{"formula": "Cu in bcc W at the Σ = 3 symmetric tilt boundary, GB plane (112), rotation axis [1-10]", "case": "areal solute density 1/0.74 nm⁻²", "xc": "r2SCAN", "remark": "not checked against measurements", "free-surface segregation energy from a substitutional site in bulk W (negative if bound) (solute at its most stable site on either fracture surface) [eV]": -1.70}